Computed values

| Crystal | Symmetry | Theory | Result |
|---|---|---|---|
| La2Ru2Si | C2/c, no. 15 | r²SCAN | mean Bader basin volume V_Bader of La 22.4 Å3; mean Bader basin volume V_Bader of Ru 22.6 Å3; mean Bader basin volume V_Bader of Si 18.1 Å3 |
| Cs2PbBr6 | Fm-3m, no. 225 | r2SCAN+rVV10 | mean Bader basin volume V_Bader of Cs 37.9 Å3; mean Bader basin volume V_Bader of Pb 18.4 Å3; mean Bader basin volume V_Bader of Br 37.7 Å3 |
| β-copper(II) pyrovanadate | C2/c, no. 15 | r2SCAN+U | mean Bader basin volume V_Bader of Cu 10.8 Å3; mean Bader basin volume V_Bader of V 7.5 Å3; mean Bader basin volume V_Bader of O 15.7 Å3 |
| Pd2AuSb | P4/mmm, no. 123 | r²SCAN | mean Bader basin volume V_Bader of Pd 16.4 Å3; mean Bader basin volume V_Bader of Au 19.0 Å3; mean Bader basin volume V_Bader of Sb 18.1 Å3 |
| NbNi6Ga | P4/mmm, no. 123 | r²SCAN | mean Bader basin volume V_Bader of Nb 11.9 Å3; mean Bader basin volume V_Bader of Ni 11.5 Å3; mean Bader basin volume V_Bader of Ga 11.3 Å3 |
| Ba3Pd4Bi2As2 | P-3m1, no. 164 | r2SCAN+rVV10 | mean Bader basin volume V_Bader of Ba 27.5 Å3; mean Bader basin volume V_Bader of Pd 24.2 Å3; mean Bader basin volume V_Bader of Bi 32.2 Å3; mean Bader basin volume V_Bader of As 27.7 Å3 |
| vacancy-ordered double perovskite Cs2SnBr6 | Fm-3m | r2SCAN+rVV10 | mean Bader basin volume V_Bader of Cs 37.2 Å3; mean Bader basin volume V_Bader of Sn 14.5 Å3; mean Bader basin volume V_Bader of Br 37.3 Å3 |
| Li3Y3SnS8 | R-3m, no. 166 | r²SCAN | mean Bader basin volume V_Bader of Li 3.9 Å3; mean Bader basin volume V_Bader of Y 14.2 Å3; mean Bader basin volume V_Bader of Sn 14.5 Å3; mean Bader basin volume V_Bader of S 31.5 Å3 |
| Ag3Ga5 | Pmm2, no. 25 | r²SCAN | mean Bader basin volume V_Bader of Ag 17.9 Å3; mean Bader basin volume V_Bader of Ga 17.0 Å3 |
| Ca3HfSi2O9 | P21/c, no. 14 | r²SCAN | mean Bader basin volume V_Bader of Ca 12.0 Å3; mean Bader basin volume V_Bader of Hf 10.1 Å3; mean Bader basin volume V_Bader of Si 2.8 Å3; mean Bader basin volume V_Bader of O 15.8 Å3 |
| Cu2GaBSe4 | I-4, no. 82 | r²SCAN | mean Bader basin volume V_Bader of Cu 14.9 Å3; mean Bader basin volume V_Bader of Ga 14.4 Å3; mean Bader basin volume V_Bader of B 7.2 Å3; mean Bader basin volume V_Bader of Se 25.7 Å3 |
| ScCoSi3 | Cmmm, no. 65 | r²SCAN | mean Bader basin volume V_Bader of Sc 10.9 Å3; mean Bader basin volume V_Bader of Co 15.4 Å3; mean Bader basin volume V_Bader of Si 16.3 Å3 |